Relaxed structures from a DFT study of C on Si's site at the Si core of the Frank partial of vacancy type in SiC (P63mc)

They can include metastable forms and reference structures, such as a clean host or a free molecule. Learned potentials proposed many of the starting structures, and made any amorphous part.

The defect in the dipole's cell (C361Si359, charge -2), relaxed in r2SCAN:
720
Lattice="15.9459 -19.0004 0.0069 16.0182 19.0004 0.1043 0 0 12.3107" pbc="T T T"
Si 19.474 -8.431 0.045
C 14.198 -6.489 0.045
C 21.253 -8.994 0.05
Si 24.797 -8.026 0.066
C 19.483 -6.545 0.063
Si 15.985 -5.928 0.059
Si 21.239 -5.857 0.067
Si 26.494 -5.209 0.085
C 16.034 -4.059 0.088
C 21.259 -3.996 0.082
C 10.711 -3.709 0.06
Si 17.802 -3.433 0.088
Si 12.552 -3.336 0.09
Si 23 -3.3 0.085
C 26.437 -3.251 0.1
C 17.879 -1.564 0.113
Si 16.141 -0.932 0.128
Si 21.416 -0.894 0.148
C 16.115 0.932 0.147
Si 19.531 1.542 0.135
C 8.987 2.865 0.114
C 14.29 3.413 0.142
C 19.488 3.418 0.114
Si 10.732 3.749 0.143
Si 21.255 3.968 0.105
Si 16.033 4.057 0.125
C 10.687 5.609 0.108
Si 7.117 5.75 0.064
C 21.276 5.841 0.091
C 16.008 5.933 0.106
Si 12.457 6.382 0.108
Si 17.774 6.567 0.097
C 7.128 7.657 0.063
C 12.466 8.261 0.091
C 17.766 8.463 0.083
Si 10.659 8.694 0.085
Si 15.991 9.081 0.085
C 10.66 10.576 0.071
C 12.693 -1.51 0.165
C 23.28 -1.405 0.237
Si 10.983 -0.869 0.22
C 21.245 0.919 0.152
Si 14.387 1.552 0.177
C 11.041 0.92 0.277
Si 9.222 1.023 0.387
Si 6.353 0.229 1.224
C 7.999 -3.32 1.407
Si 4.455 -2.308 1.425
C 4.492 -0.358 1.354
Si 0.783 0.321 1.449
C 16.781 -16.756 1.486
C 18.617 -14.202 1.525
C 13.221 -14.06 1.518
Si 15.019 -13.502 1.524
Si 20.404 -13.518 1.549
C 15.038 -11.578 1.547
C 9.731 -11.109 1.527
Si 13.282 -10.83 1.542
C 7.945 -8.393 1.506
Si 11.513 -8.152 1.542
C 6.165 -5.678 1.48
Si 7.971 -5.229 1.465
C 2.627 -2.903 1.457
C 6.348 2.286 1.48
Si 2.66 2.875 1.478
C 20.402 -11.588 1.574
Si 18.607 -10.996 1.562
C 18.599 -9.096 1.578
C 13.266 -8.934 1.556
C 23.925 -8.741 1.602
Si 16.83 -8.457 1.575
Si 22.119 -8.298 1.594
C 16.846 -6.568 1.595
C 22.12 -6.432 1.604
C 11.521 -6.267 1.556
Si 18.613 -5.933 1.603
Si 13.341 -5.833 1.586
Si 23.866 -5.695 1.605
C 18.65 -4.063 1.623
C 13.4 -3.983 1.625
C 23.844 -3.886 1.608
Si 15.187 -3.416 1.631
Si 20.402 -3.397 1.622
Si 9.819 -3.012 1.603
C 29.101 -2.926 1.596
Si 25.364 -2.808 1.605
C 20.494 -1.545 1.64
C 24.24 -1.18 1.592
C 30.895 -0.308 1.578
C 25.128 0.226 1.561
Si 27.108 0.437 1.584
C 27.326 2.463 1.603
Si 29.157 2.989 1.604
Si 8.037 3.309 1.628
C 22.087 3.358 1.645
Si 23.879 3.762 1.612
C 8.029 5.221 1.615
C 23.934 5.627 1.615
C 13.369 5.846 1.65
C 18.64 5.93 1.638
Si 25.751 5.982 1.622
Si 9.777 6.103 1.64
Si 15.126 6.54 1.643
Si 20.421 6.495 1.63
C 9.797 7.988 1.625
Si 7.982 8.382 1.605
C 15.119 8.428 1.627
C 20.417 8.384 1.619
Si 23.994 8.709 1.618
Si 13.326 8.952 1.627
Si 18.657 9.072 1.62
C 13.313 10.854 1.611
C 18.641 10.974 1.607
Si 11.503 11.324 1.607
Si 22.203 11.408 1.605
Si 16.857 11.634 1.607
C 11.484 13.244 1.6
C 16.84 13.556 1.594
Si 13.21 14.106 1.597
Si 18.637 14.172 1.584
Si 14.963 16.757 1.58
C 15.28 -1.552 1.668
Si 13.555 -0.914 1.701
Si 18.742 -0.93 1.651
C 13.563 0.928 1.729
C 18.673 0.929 1.67
Si 22.181 1.495 1.701
Si 16.951 1.562 1.681
C 11.677 3.324 1.692
C 16.891 3.441 1.665
Si 13.41 3.993 1.678
Si 18.646 4.049 1.653
C 9.951 -1.18 1.79
Si 11.827 1.508 1.789
C 8.764 -0.07 2.037
C 7.283 -0.562 2.607
Si 7.181 -2.513 2.901
Si 3.562 0.304 2.928
C 14.037 -16.7 3.033
Si 15.864 -16.104 3.031
Si 8.847 -7.857 3.045
C 8.833 -5.953 3.022
Si 5.312 -4.952 3.012
C 5.346 -3.005 2.974
C 23.275 -1.402 2.981
C 1.719 -0.326 2.974
C 3.586 2.236 3.007
Si 5.402 2.908 3.029
C 15.912 -14.177 3.058
Si 17.709 -13.559 3.067
Si 12.373 -13.313 3.061
C 17.717 -11.638 3.094
C 12.383 -11.391 3.078
Si 15.94 -10.973 3.089
Si 21.265 -10.881 3.121
Si 10.635 -10.58 3.068
C 15.936 -9.076 3.107
C 21.253 -8.994 3.127
C 10.601 -8.682 3.075
Si 14.178 -8.368 3.1
Si 19.474 -8.431 3.122
Si 24.797 -8.026 3.143
C 14.198 -6.489 3.122
C 19.483 -6.545 3.139
C 24.795 -6.158 3.143
Si 15.985 -5.928 3.136
Si 21.24 -5.856 3.144
Si 10.662 -5.575 3.094
Si 26.494 -5.208 3.127
C 10.711 -3.709 3.138
Si 23.001 -3.297 3.131
C 26.435 -3.249 3.109
Si 28.141 -2.307 3.131
Si 21.411 -0.894 3.136
C 28.067 -0.283 3.125
Si 29.949 0.348 3.119
Si 24.401 1.197 3.083
C 24.699 3.052 3.13
Si 26.524 3.288 3.146
C 5.383 4.872 3.08
Si 7.117 5.75 3.141
C 7.128 7.657 3.141
C 10.66 10.576 3.144
C 21.304 10.841 3.145
C 15.971 10.985 3.149
Si 14.171 11.564 3.147
Si 19.539 11.582 3.143
C 14.144 13.502 3.135
C 19.528 13.505 3.126
Si 15.925 14.191 3.131
C 15.901 16.117 3.117
Si 17.724 16.75 3.1
C 16.034 -4.059 3.165
C 21.259 -3.995 3.154
Si 17.802 -3.433 3.165
Si 12.552 -3.336 3.168
C 17.878 -1.564 3.188
C 12.693 -1.51 3.244
Si 16.141 -0.932 3.207
C 16.115 0.932 3.226
C 21.235 0.917 3.216
Si 19.526 1.542 3.208
C 8.987 2.865 3.192
C 14.29 3.413 3.22
C 19.487 3.418 3.192
Si 10.733 3.749 3.221
Si 21.254 3.969 3.184
Si 16.033 4.057 3.204
C 26.599 5.23 3.159
C 10.687 5.609 3.186
C 21.276 5.842 3.171
C 16.008 5.933 3.184
Si 23.079 6.308 3.156
Si 12.457 6.382 3.186
Si 17.774 6.568 3.175
C 23.077 8.193 3.156
C 12.466 8.261 3.169
C 17.766 8.463 3.161
Si 10.659 8.694 3.161
Si 21.323 8.944 3.156
Si 15.991 9.081 3.163
Si 10.983 -0.869 3.298
Si 14.386 1.552 3.256
C 11.041 0.92 3.355
Si 9.222 1.023 3.465
Si 6.353 0.229 4.302
C 4.492 -0.358 4.431
Si 7.971 -5.229 4.543
C 7.999 -3.32 4.484
C 2.627 -2.903 4.534
Si 4.455 -2.308 4.503
Si 0.784 0.321 4.525
C 16.782 -16.755 4.563
C 18.618 -14.201 4.602
C 13.236 -14.04 4.596
Si 15.029 -13.492 4.602
Si 20.405 -13.517 4.626
C 15.044 -11.571 4.625
C 9.732 -11.106 4.605
Si 18.607 -10.996 4.639
Si 13.285 -10.827 4.619
C 13.267 -8.932 4.633
C 7.945 -8.393 4.584
Si 11.514 -8.151 4.619
C 11.521 -6.267 4.633
C 6.165 -5.678 4.558
Si 24.24 -1.059 4.633
C 25.296 0.469 4.645
C 6.348 2.286 4.558
Si 2.66 2.876 4.555
C 20.402 -11.587 4.651
C 18.599 -9.096 4.655
C 23.924 -8.741 4.68
Si 16.83 -8.456 4.651
Si 22.118 -8.298 4.671
C 16.846 -6.567 4.672
C 22.117 -6.433 4.682
Si 18.614 -5.931 4.68
Si 13.341 -5.832 4.663
Si 23.861 -5.691 4.681
C 18.653 -4.061 4.699
C 13.401 -3.983 4.703
C 23.838 -3.875 4.681
Si 15.188 -3.416 4.709
Si 20.41 -3.396 4.695
Si 9.819 -3.012 4.681
Si 25.481 -2.937 4.69
C 29.101 -2.93 4.668
C 15.281 -1.553 4.746
C 20.529 -1.542 4.692
Si 18.758 -0.931 4.717
C 30.897 -0.307 4.653
Si 27.185 0.525 4.665
C 18.678 0.927 4.747
C 27.375 2.517 4.681
Si 29.183 3.02 4.682
Si 8.037 3.309 4.705
C 22.095 3.344 4.719
C 16.892 3.44 4.743
Si 23.884 3.762 4.681
Si 18.646 4.049 4.731
C 8.029 5.221 4.692
C 23.936 5.628 4.689
C 13.369 5.846 4.728
C 18.64 5.93 4.716
Si 25.753 5.986 4.699
Si 9.777 6.104 4.717
Si 15.126 6.54 4.721
Si 20.421 6.495 4.708
C 9.797 7.988 4.702
Si 7.982 8.382 4.682
C 15.119 8.429 4.705
C 20.417 8.385 4.697
Si 23.994 8.71 4.695
Si 13.326 8.953 4.704
Si 18.657 9.072 4.697
C 13.312 10.855 4.688
C 18.64 10.974 4.685
Si 11.502 11.326 4.677
Si 22.203 11.408 4.682
Si 16.857 11.634 4.685
C 11.48 13.251 4.662
C 16.84 13.556 4.671
Si 13.21 14.104 4.671
Si 18.637 14.172 4.662
Si 14.964 16.757 4.655
Si 13.555 -0.914 4.779
C 13.563 0.928 4.807
Si 22.198 1.473 4.755
Si 16.955 1.56 4.759
C 11.676 3.324 4.77
Si 13.41 3.993 4.756
C 9.952 -1.18 4.868
Si 11.827 1.508 4.867
C 8.764 -0.07 5.115
C 7.283 -0.562 5.685
Si 7.18 -2.513 5.979
Si 3.563 0.304 6.006
C 14.047 -16.692 6.111
Si 15.871 -16.1 6.11
C 15.916 -14.173 6.136
Si 17.712 -13.557 6.146
Si 12.383 -13.301 6.138
Si 10.637 -10.577 6.146
Si 8.847 -7.857 6.123
C 8.834 -5.953 6.099
Si 5.312 -4.951 6.09
C 5.346 -3.005 6.051
C 1.72 -0.325 6.051
C 3.586 2.237 6.085
Si 5.402 2.908 6.106
C 17.719 -11.637 6.172
C 12.388 -11.383 6.156
Si 15.943 -10.97 6.167
Si 21.265 -10.881 6.198
C 15.937 -9.073 6.185
C 21.253 -8.994 6.205
C 10.601 -8.68 6.152
Si 14.179 -8.367 6.178
Si 19.474 -8.431 6.2
Si 24.796 -8.025 6.221
C 14.198 -6.488 6.2
C 19.481 -6.546 6.217
C 24.796 -6.156 6.22
Si 15.985 -5.928 6.214
Si 21.237 -5.857 6.222
Si 10.662 -5.574 6.171
Si 26.514 -5.239 6.221
C 16.036 -4.058 6.242
C 21.254 -3.998 6.234
C 10.711 -3.709 6.216
Si 17.804 -3.433 6.242
Si 12.553 -3.336 6.246
Si 22.991 -3.297 6.221
C 26.489 -3.319 6.222
Si 28.157 -2.317 6.212
C 23.158 -1.413 6.197
Si 21.362 -0.895 6.249
C 28.085 -0.27 6.202
Si 29.96 0.352 6.199
Si 24.461 1.257 6.175
C 24.715 3.098 6.219
Si 26.544 3.315 6.223
C 5.383 4.872 6.158
C 26.609 5.248 6.237
Si 7.117 5.75 6.219
C 21.279 5.837 6.247
Si 23.08 6.309 6.232
C 7.128 7.658 6.218
C 23.078 8.194 6.233
C 12.466 8.261 6.246
C 17.767 8.463 6.239
Si 10.659 8.695 6.238
Si 21.323 8.945 6.233
Si 15.991 9.08 6.24
C 10.662 10.578 6.221
C 21.304 10.841 6.223
C 15.971 10.984 6.226
Si 14.171 11.562 6.225
Si 19.538 11.582 6.221
C 14.142 13.5 6.213
C 19.528 13.505 6.204
Si 15.924 14.191 6.208
C 15.901 16.118 6.194
Si 17.724 16.75 6.177
C 17.889 -1.563 6.261
C 12.695 -1.51 6.322
Si 16.147 -0.933 6.281
C 16.118 0.931 6.304
C 21.246 0.919 6.293
Si 19.534 1.543 6.285
Si 14.388 1.551 6.334
C 8.987 2.865 6.269
C 14.29 3.412 6.297
C 19.49 3.419 6.269
Si 10.732 3.749 6.298
Si 21.26 3.962 6.259
Si 16.034 4.057 6.281
C 10.687 5.609 6.264
C 16.008 5.933 6.261
Si 12.457 6.382 6.263
Si 17.774 6.567 6.253
Si 10.984 -0.869 6.377
C 11.041 0.92 6.433
Si 9.222 1.024 6.543
Si 6.353 0.229 7.38
C 4.492 -0.358 7.509
C 16.785 -16.753 7.642
C 6.165 -5.678 7.636
Si 7.971 -5.229 7.62
C 7.999 -3.32 7.562
C 2.626 -2.903 7.612
Si 4.455 -2.308 7.581
Si 0.787 0.323 7.604
C 6.348 2.286 7.635
Si 2.661 2.877 7.634
C 18.619 -14.2 7.681
C 13.239 -14.035 7.673
Si 15.032 -13.489 7.679
Si 20.405 -13.517 7.704
C 15.045 -11.569 7.702
C 20.403 -11.587 7.729
C 9.733 -11.102 7.683
Si 18.608 -10.995 7.718
Si 13.287 -10.824 7.698
C 18.599 -9.096 7.734
C 13.268 -8.929 7.711
Si 16.83 -8.455 7.73
C 7.945 -8.393 7.662
Si 22.118 -8.298 7.749
Si 11.514 -8.151 7.697
C 11.521 -6.266 7.711
Si 13.342 -5.832 7.741
C 30.902 -0.305 7.733
C 25.308 0.466 7.715
Si 27.195 0.528 7.738
C 16.838 13.556 7.749
Si 18.636 14.172 7.74
Si 14.969 16.758 7.735
C 23.925 -8.74 7.758
C 16.846 -6.567 7.751
C 22.117 -6.434 7.759
Si 18.613 -5.932 7.758
Si 23.862 -5.692 7.76
C 18.65 -4.063 7.778
C 13.402 -3.982 7.781
C 23.839 -3.877 7.763
Si 15.19 -3.416 7.786
Si 20.403 -3.396 7.777
Si 9.819 -3.012 7.758
Si 25.485 -2.944 7.761
C 29.11 -2.929 7.751
C 15.288 -1.552 7.824
C 20.5 -1.543 7.795
Si 24.226 -1.057 7.753
Si 18.746 -0.931 7.806
C 18.681 0.929 7.826
Si 22.209 1.477 7.84
Si 16.957 1.561 7.837
C 27.379 2.524 7.758
Si 29.188 3.024 7.759
Si 8.037 3.309 7.783
C 11.677 3.324 7.848
C 22.102 3.346 7.798
C 16.892 3.44 7.82
Si 23.889 3.78 7.765
Si 13.41 3.993 7.833
Si 18.647 4.049 7.808
C 8.029 5.221 7.77
C 23.938 5.639 7.77
C 13.369 5.846 7.805
C 18.641 5.929 7.793
Si 25.757 5.993 7.777
Si 9.777 6.105 7.795
Si 15.126 6.539 7.798
Si 20.423 6.492 7.785
C 9.798 7.99 7.78
Si 7.983 8.383 7.76
C 15.121 8.427 7.782
C 20.418 8.383 7.774
Si 23.994 8.71 7.773
Si 13.328 8.95 7.782
Si 18.657 9.071 7.775
C 13.316 10.849 7.767
C 18.64 10.974 7.762
Si 11.507 11.315 7.762
Si 22.203 11.408 7.76
Si 16.856 11.634 7.762
C 11.491 13.228 7.755
Si 13.213 14.1 7.752
C 9.951 -1.18 7.945
Si 13.559 -0.914 7.857
C 13.565 0.928 7.885
Si 11.828 1.508 7.945
C 8.764 -0.07 8.192
C 7.283 -0.562 8.762
C 5.346 -3.005 9.129
Si 7.18 -2.513 9.056
C 1.72 -0.325 9.13
Si 3.563 0.304 9.084
C 14.047 -16.692 9.19
Si 15.871 -16.1 9.188
C 15.916 -14.173 9.214
Si 17.712 -13.557 9.224
Si 12.383 -13.301 9.216
C 12.388 -11.383 9.233
Si 15.943 -10.97 9.246
Si 10.637 -10.577 9.225
C 10.601 -8.68 9.231
Si 8.847 -7.857 9.2
C 8.834 -5.953 9.177
Si 10.662 -5.574 9.249
Si 5.312 -4.952 9.168
Si 24.469 1.256 9.234
C 3.586 2.237 9.164
Si 5.402 2.908 9.184
C 5.383 4.872 9.236
C 17.719 -11.637 9.251
Si 21.265 -10.881 9.276
C 15.937 -9.073 9.263
C 21.253 -8.995 9.283
Si 14.179 -8.367 9.257
Si 19.474 -8.431 9.278
Si 24.796 -8.025 9.299
C 14.198 -6.488 9.278
C 19.482 -6.546 9.295
C 24.796 -6.156 9.3
Si 15.986 -5.928 9.293
Si 21.237 -5.857 9.299
Si 26.515 -5.24 9.301
C 16.036 -4.058 9.321
C 21.254 -3.998 9.313
C 10.711 -3.709 9.293
Si 17.805 -3.433 9.322
Si 12.553 -3.336 9.323
Si 22.991 -3.298 9.306
C 26.489 -3.319 9.297
Si 28.157 -2.317 9.29
C 23.159 -1.414 9.328
Si 21.364 -0.896 9.341
C 28.085 -0.27 9.279
Si 29.961 0.353 9.277
C 8.987 2.865 9.347
C 24.715 3.096 9.299
Si 26.544 3.316 9.302
C 19.49 3.419 9.347
Si 21.261 3.962 9.337
C 26.609 5.248 9.314
C 10.687 5.609 9.341
Si 7.117 5.75 9.297
C 21.279 5.837 9.325
C 16.009 5.933 9.339
Si 23.08 6.308 9.314
Si 12.457 6.382 9.341
Si 17.774 6.567 9.33
C 7.128 7.658 9.296
C 23.078 8.193 9.313
C 12.466 8.261 9.324
C 17.767 8.463 9.317
Si 10.659 8.695 9.318
Si 21.324 8.944 9.311
Si 15.991 9.08 9.318
C 10.662 10.578 9.304
C 21.304 10.841 9.301
C 15.971 10.984 9.304
Si 14.171 11.562 9.304
Si 19.538 11.582 9.298
C 14.142 13.5 9.294
C 19.528 13.505 9.282
Si 15.924 14.191 9.287
C 15.901 16.118 9.275
Si 17.724 16.75 9.256
C 17.891 -1.563 9.352
C 12.695 -1.51 9.398
Si 16.148 -0.933 9.365
C 16.119 0.931 9.381
C 21.251 0.92 9.375
Si 19.536 1.543 9.365
Si 14.389 1.551 9.411
C 14.291 3.412 9.375
Si 10.732 3.749 9.376
Si 16.034 4.056 9.359
Si 10.984 -0.869 9.453
C 11.041 0.919 9.51
Si 9.222 1.023 9.62
Si 6.353 0.229 10.457
C 7.999 -3.32 10.64
C 4.492 -0.358 10.587
C 16.782 -16.755 10.721
C 7.945 -8.393 10.74
C 6.165 -5.678 10.713
Si 7.971 -5.229 10.698
C 2.627 -2.903 10.69
Si 4.455 -2.308 10.659
Si 0.784 0.321 10.683
C 6.348 2.286 10.713
Si 2.66 2.876 10.712
C 18.618 -14.201 10.759
C 13.236 -14.039 10.751
Si 15.029 -13.491 10.757
Si 20.405 -13.517 10.782
C 15.044 -11.571 10.78
C 20.402 -11.587 10.807
C 9.732 -11.107 10.761
Si 18.607 -10.996 10.796
Si 13.285 -10.827 10.776
C 18.599 -9.096 10.812
C 13.267 -8.932 10.79
C 23.924 -8.741 10.836
Si 16.831 -8.456 10.808
Si 22.118 -8.299 10.827
Si 11.514 -8.151 10.775
C 16.847 -6.567 10.829
C 22.117 -6.434 10.837
C 11.521 -6.267 10.789
Si 18.614 -5.931 10.837
Si 13.341 -5.832 10.819
Si 23.861 -5.692 10.839
C 23.838 -3.876 10.844
Si 9.819 -3.012 10.836
Si 25.483 -2.941 10.832
C 29.101 -2.93 10.834
C 30.897 -0.307 10.813
C 25.299 0.467 10.785
Si 27.188 0.525 10.813
C 27.375 2.517 10.836
Si 29.183 3.021 10.837
C 8.029 5.221 10.848
Si 7.982 8.382 10.838
C 13.312 10.855 10.845
C 18.641 10.974 10.84
Si 11.502 11.326 10.847
Si 22.203 11.408 10.838
Si 16.857 11.634 10.84
C 11.481 13.25 10.848
C 16.84 13.556 10.827
Si 13.21 14.104 10.834
Si 18.637 14.172 10.818
Si 14.964 16.757 10.816
C 18.654 -4.061 10.857
C 13.401 -3.983 10.858
Si 15.188 -3.416 10.864
Si 20.411 -3.395 10.859
C 15.281 -1.553 10.901
C 20.535 -1.542 10.898
Si 24.244 -1.063 10.873
Si 13.556 -0.914 10.934
Si 18.762 -0.931 10.896
C 18.683 0.928 10.905
Si 22.195 1.476 10.935
Si 16.957 1.56 10.915
Si 8.037 3.309 10.861
C 11.677 3.324 10.925
C 22.096 3.344 10.879
C 16.893 3.44 10.898
Si 23.885 3.761 10.851
Si 13.41 3.993 10.911
Si 18.647 4.048 10.885
C 23.937 5.626 10.852
C 13.369 5.846 10.883
C 18.64 5.929 10.871
Si 25.754 5.986 10.856
Si 9.777 6.104 10.873
Si 15.126 6.54 10.876
Si 20.422 6.494 10.862
C 9.797 7.988 10.858
C 15.119 8.428 10.86
C 20.417 8.384 10.851
Si 23.994 8.71 10.852
Si 13.326 8.953 10.86
Si 18.657 9.072 10.853
C 9.951 -1.18 11.023
C 13.563 0.928 10.961
Si 11.827 1.508 11.022
C 8.764 -0.07 11.27
C 7.283 -0.562 11.84
Si 7.181 -2.513 12.134
Si 5.312 -4.952 12.245
C 5.346 -3.005 12.207
C 1.719 -0.326 12.208
Si 3.562 0.304 12.162
C 3.586 2.236 12.241
C 14.037 -16.7 12.268
Si 15.864 -16.104 12.267
C 15.912 -14.177 12.292
Si 17.709 -13.559 12.302
Si 12.373 -13.313 12.293
C 17.717 -11.638 12.328
C 12.383 -11.392 12.31
Si 15.94 -10.973 12.324
Si 10.635 -10.58 12.302
C 15.936 -9.076 12.341
C 10.601 -8.682 12.308
Si 14.178 -8.368 12.335
Si 8.847 -7.857 12.278
C 8.833 -5.953 12.255
Si 10.662 -5.575 12.327
Si 24.416 1.196 12.319
Si 5.402 2.908 12.262
C 5.383 4.872 12.313
Si 17.724 16.75 12.333
Si 21.265 -10.881 12.354
C 24.795 -6.158 12.377
Si 28.142 -2.308 12.371
C 28.067 -0.283 12.355
Si 29.949 0.348 12.357
C 24.699 3.049 12.389
Si 26.525 3.288 12.38
C 26.599 5.229 12.393
Si 23.079 6.308 12.391
C 23.078 8.193 12.389
Si 21.323 8.944 12.389
C 21.304 10.841 12.378
C 15.971 10.985 12.382
Si 14.171 11.563 12.381
Si 19.539 11.582 12.376
C 14.144 13.502 12.371
C 19.528 13.505 12.359
Si 15.925 14.191 12.365
C 15.901 16.117 12.352
